Calculations on the PtNi3Cu2Al4(11-20) surface in No. 156 (8.0 Å film) with DFT-PBEsol yield a work function of 4.71 eV.
Calculations on the MgPd5Ag4(1 1 0) surface in No. 123 (4.5 Å film) with HISS yield a work function of 4.62 eV.
Calculations on the CaTaIr(1 0 0) surface in No. 129 (4.5 Å film) with BEEF-vdW yield a work function of 3.02 eV.
With hybrid DFT (HSE06), we obtain for the Au5Sn4(0 0 1) surface in No. 87 (8.1 Å film) a work function of 4.47 eV.
With hybrid DFT (HSE06), we obtain for a (010) film of Sc3Sb2Te (about 12 Å thick ({110} on the underlying cubic axes), with Nb for the outermost Sb) a work function of 3.60 eV.
With hybrid DFT (HSE06), we obtain for the CaY2Pd(1 1 0) surface in No. 123 (7.5 Å film) a work function of 2.97 eV.
With DFT-PBEsol, we obtain for the MgNbZn2(1 1 0) surface in No. 123 (6.2 Å film) a work function of 3.93 eV.
Calculations on the marcasite iron disulfide(1 0 0) surface (6.6 Å film) with DFT-PBEsol yield a work function of 4.85 eV.
Calculations on a sheet of Co2Te2ClBr in No. 25 (2 layers) with HISS (remark: doubtful: this k-mesh is coarse for a metal) yield a work function of 7.15 eV.
Calculations on Br replacing Te (next to 3 Bi) in a sheet of ScGeBiTe4 (1 in 16) with DFT (r2SCAN) (remark: doubtful) yield a work function of 5.13 eV.
With DFT (LDA), we obtain for the NbRh2Zn(1 0 0) surface in No. 139 (8.1 Å film) a work function of 4.81 eV.
Calculations on the (101) surface of SrGa6 in P4/nbm (11.9 Å film) with DFT (r2SCAN) (remark: doubtful: the cells may differ in a second way, such as a distortion that only some of them made, so their differences needn't come from the stated change) yield a work function of 3.57 eV.
With r²SCAN+SOC, we obtain for the Nb5Ir4Pd(1 0 1) surface in No. 123 (5.6 Å film) a work function of 4.20 eV.
Calculations on the (010) surface of RuNi4 in Immm (5.3 Å film) with DFT (r2SCAN) (remark: doubtful) yield a work function of 4.90 eV.
Calculations on the CoNi(0 0 1) surface in No. 12 (15.1 Å film) with vdW-DF-cx yield a work function of 4.85 eV.
Calculations on the (110) surface of TiRh5Ga4 in P4/mmm (6.2 Å film) with r²SCAN+SOC yield a work function of 4.70 eV.